We ran HISS on a V_O–N complex near the a-SiO2/β-Ga2O3(-201) interface (site 1.0 Å deep in the β-Ga2O3 layer from interface 1) (remark: one site in one model; not checked against measurements) and found that its energy released on binding a free N atom, with the defect in charge state 0 both before and after is 6.02 eV, its binding energy (positive if bound) relative to a free N atom (Fermi level at mid-gap of β-Ga2O3) is 2.78 eV and its binding energy (positive if bound) relative to a free N atom (Fermi level at the CBM of β-Ga2O3) is 9.00 eV.
We ran HSE06 on an O vacancy with added N near the interface of amorphous Al2O3 on bixbyite In2O3(001) (0.1 Å into the amorphous Al2O3 from interface 1) (remark: one site in one model; includes a wider rearrangement of the stack; the defect moves or rebonds away from this site; not checked against measurements) and found that its energy released on binding a free N atom, with the defect in charge state +1 both before and after is 3.39 eV.
When an O vacancy with added N near the interface of amorphous SiO2 on amorphous InGaZnO4 (6.4 Å into the amorphous InGaZnO4 from interface 1) is calculated with HISS (remark: one site in one model; a nearby site is lower; a lower state of another sort isn't counted; a lower structure may be missing; the defect moves or rebonds away from this site; includes a wider rearrangement of the stack; an unsure charge correction; not checked against measurements), the E_bind of N (isolated-atom reference, positive = stable against loss of the atom), EF at the amorphous InGaZnO4 VBM is 11.19 eV.
We ran HISS on an oxygen vacancy with N added, close to the interface between Al2O3 and Ga-terminated GaAs(001) (0.1 Å into the amorphous Al2O3 from interface 1, the upper cation-terminated (001) face of GaAs against Al2O3) (remark: one site in one model; includes a wider rearrangement of the stack; a lower structure may be missing; not checked against measurements) and found that its binding energy relative to an isolated N atom (positive if bound) with the Fermi level at the valence band maximum of GaAs is 1.95 eV and its nitrogen binding energy referenced to the isolated atom (Fermi energy at the center of the GaAs bandgap, positive if favorable) is 4.22 eV.